reaction PO₂H(g) + e⁻ → P(O)H⁻(g) + O(g) / r2SCAN-D4//ωB97X-D3(BJ) (remark: not checked against measurements) / thermochemical threshold at 0 K: 4.72 eV
gas-phase dissociative electron attachment e⁻ + MoCp2F2 → MoCp2F⁻ + F / ωB97M-V//ωB97X-D3(BJ) (remark: not checked against measurements) / thermochemical threshold at 0 K: 3.14 eV
electron-induced ion-pair dissociation of gaseous Fe(CO)₂(NO) into CO⁺ and Fe(CO)(NO)⁻ / ωB97M-V//ωB97X-D3(BJ) (remark: not checked against measurements; spin-contaminated) / thermochemical threshold at 0 K: 14.08 eV
F⁻ formation from gaseous GaF(OH)₂ by electron-induced ion-pair dissociation, leaving Ga(OH)₂⁺ / B2GP-PLYP-D3(BJ)//ωB97X-D3(BJ) (remark: not checked against measurements) / thermochemical threshold at 0 K: 9.74 eV
the gas-phase dissociative electron attachment e⁻ + AlMe2(SMe) → AlMe2⁻ + SMe / ωB97M-V//ωB97X-D3(BJ) (remark: not checked against measurements) / thermochemical threshold at 0 K: 3.08 eV
gas-phase electron-impact dissociative ionization e + Fe(OH)₂ → Fe(OH)⁺ + OH + 2e / CCSD(T)//ωB97X-D3(BJ) (remark: not checked against measurements) / thermochemical threshold at 0 K: 12.29 eV
dissociative ionization of gaseous InCl₂(OSiH₃) by electron impact to give InCl₂, rearranged SiH₃O⁺ and 2 outgoing electrons / CCSD(T)//ωB97X-D3(BJ) (remark: not checked against measurements) / thermochemical threshold at 0 K: 9.95 eV
the gas-phase dissociative ionization e⁻ + TiF(NH2) → TiF⁺ + NH2 + 2 e⁻ / PBE0-D3(BJ)//ωB97X-D3(BJ) (remark: not checked against measurements) / thermochemical threshold at 0 K: 10.91 eV
reaction PdO₂(g) + e⁻ → PdO⁻(g) + O(g) / r2SCAN-D4//ωB97X-D3(BJ) (remark: not checked against measurements; a ground state's spin is unsure) / thermochemical threshold at 0 K: 1.46 eV
the gas-phase ion-pair formation e⁻ + Ta(iPr)F4 → Ta(iPr)F3⁺ (rearranged) + F⁻ + e⁻ / B2GP-PLYP-D3(BJ)//ωB97X-D3(BJ) (remark: not checked against measurements) / thermochemical threshold at 0 K: 9.38 eV
NH + H⁺ + 2e⁻ channel in the electron ionization of gas-phase NH₂ / PBE0-D3(BJ)//ωB97X-D3(BJ) (remark: not checked against measurements) / thermochemical threshold at 0 K: 17.54 eV
the gas-phase dissociative ionization e⁻ + ZrCp(NH2)3 → ZrCp(NH2)2⁺ + NH2 + 2 e⁻ / r2SCAN-D4//ωB97X-D3(BJ) (remark: not checked against measurements) / thermochemical threshold at 0 K: 9.46 eV
gas-phase dissociative ionization e⁻ + AlMe(NiPr2) → Al(NiPr2) + CH3⁺ + 2 e⁻ / PBE0-D3(BJ)//ωB97X-D3(BJ) (remark: not checked against measurements) / thermochemical threshold at 0 K: 11.69 eV
the gas-phase ion-pair formation e⁻ + Fe(C2H4)(CO)4 → Fe(C2H4)(CO)3⁻ + CO⁺ + e⁻ / PBE0-D3(BJ)//ωB97X-D3(BJ) (remark: not checked against measurements; the double hybrid and the other functionals disagree) / thermochemical threshold at 0 K: 13.41 eV
gas-phase dissociative electron attachment e⁻ + TaF5(NCMe) → TaF4(NCMe)⁻ + F, NCMe: acetonitrile / r2SCAN-D4//ωB97X-D3(BJ) (remark: not checked against measurements) / thermochemical threshold at 0 K: 4.26 eV
gas-phase ion-pair formation e⁻ + Ru(chd)(CO) → Ru(chd)⁻ + CO⁺ + e⁻, chd: 1,3-cyclohexadiene / ωB97M-V//ωB97X-D3(BJ) (remark: not checked against measurements) / thermochemical threshold at 0 K: 16.05 eV